Calculated properties

Within r²SCAN+rVV10, GaY5Te5(20-1) surface in C2/m is found to have a surface energy per unit area of 0.67 J m-2. Within r²SCAN+rVV10, AsS3(211) surface in I213 is found to have a surface energy per unit area of 0.35 J m-2. Within r²SCAN, Be3Cu13Ge2(21-30) surface in P-6m2 is found to have a surface energy per unit area of 1.35 J m-2. Within r²SCAN+rVV10, the (210) face of Rb2MoS4 (dirubidium tetrathiomolybdate) in Pnma is found to have a surface energy per unit area of 0.26 J m-2. PtSr2(201) surface in Pnma was studied in r²SCAN, where its surface energy per unit area equals 0.51 J m-2. Within r²SCAN, the (0001) surface of Mo2N in P63/mmc is found to have a surface energy per unit area of 2.36 J m-2. The (211) surface of A15 Zr3Sn in Pm-3n was studied in r²SCAN, where its surface energy per unit area equals 1.53 J m-2. La4Ge3(211) surface in I-43d was studied in r²SCAN+rVV10, where its surface energy per unit area equals 1.14 J m-2. Within r²SCAN, Ni2CaO4(001) surface in Fddd is found to have a surface energy per unit area of 0.91 J m-2. Within r²SCAN, the (310) surface of A15 Nb3Pt in Pm-3n is found to have a surface energy per unit area of 2.63 J m-2. Within PBEsol, the (100) surface of HfRuIrIn in F-43m is found to have a surface energy per unit area of 2.58 J m-2. Within r²SCAN, Al2Th(105) surface in I41/amd is found to have a surface energy per unit area of 1.47 J m-2. Within r²SCAN+D4, Ga2SiS2(0001) surface in P-3m1 is found to have a surface energy per unit area of 0.12 J m-2. The (110) face of LaAs2 (lanthanum diarsenide) in P21/c was studied in PBEsol, where its surface energy per unit area equals 0.79 J m-2. Within r²SCAN, AlNi2Si(211) surface in Fm-3m (NSP calculation) is found to have a surface energy per unit area of 1.66 J m-2. Within r²SCAN, the (110) surface of MnPtAu in Imm2 is found to have a surface energy per unit area of 1.33 J m-2. Within r²SCAN, Ga8CuAg15B8O32(101) surface in C2 is found to have a surface energy per unit area of 0.56 J m-2. Within r²SCAN+rVV10, the (21-31) surface of (SF6)(F2) in R-3 is found to have a surface energy per unit area of 0.09 J m-2. Within r²SCAN, the (211) surface of SrLa3Al4O12 in Im-3m is found to have a surface energy per unit area of 1.58 J m-2. Within r²SCAN, NbSc2MgN4(010) surface in Cmmm is found to have a surface energy per unit area of 1.37 J m-2. Within r²SCAN, the (001) surface of MgFe2Ir4Be in I41/amd is found to have a surface energy per unit area of 2.62 J m-2. MgSb2(114) surface in Immm was studied in r²SCAN+rVV10, where its surface energy per unit area equals 0.51 J m-2. The (041) surface of TaB in Cmcm was studied in r²SCAN, where its surface energy per unit area equals 3.65 J m-2. Within r²SCAN+rVV10, the (001) surface of CsNb3O6 in Cm is found to have a surface energy per unit area of 0.41 J m-2.